Calculated properties

Compound & Symmetry & Theory & Remark & Result \\
\hline
RhSiTe & P2₁/c & r2SCAN+SOC & The undoped crystal's own electrons and holes change the coefficient by 10 μV/K or more up to 10¹⁸ per cm³ at 600 K and up to 10¹⁹ at 900 K, and the second set's often at heavier doping and lower temperature too. Those values hang on the gap, and on giving electrons and holes the same relaxation time. r2SCAN usually makes a gap too narrow. HSE06 gives these bands a gap of 0.95 eV & undoped conductivity over relaxation time (best conducting, 300 K) 1.6e-05 ×10¹⁸ per Ω m s; undoped conductivity over relaxation time (best conducting, 600 K) 0.024 ×10¹⁸ per Ω m s; undoped conductivity over relaxation time (best conducting, 900 K) 0.40 ×10¹⁸ per Ω m s; undoped conductivity over relaxation time (second, 300 K) 1.1e-05 ×10¹⁸ per Ω m s; undoped conductivity over relaxation time (second, 600 K) 0.019 ×10¹⁸ per Ω m s; undoped conductivity over relaxation time (second, 900 K) 0.34 ×10¹⁸ per Ω m s \\
Ruddlesden–Popper SrDy₂Al₂O₇ & - & HSE06 hybrid DFT & - & electronic permittivity 3.71; refractive index 1.93; birefringence 0.008; reflectance below the gap 0.100; electronic polarisability 15.0 Å³ per formula unit \\